silicon (111) surface, initially bare with a (2×2) adatom and rest-atom structure, with 10.4 × 10¹⁴ H atoms/cm² adsorbed, 1.53 nm² supercell; r2SCAN+rVV10 (remark: a rebuilt layer, which a real surface needn't reach; from a provisional projection); ⟨ICOHP⟩ of H–Si bonds, added H bound to 1 Si: -6.00 eV; avg. H-Si bond order from ICOBI, added H on 1 Si: 0.95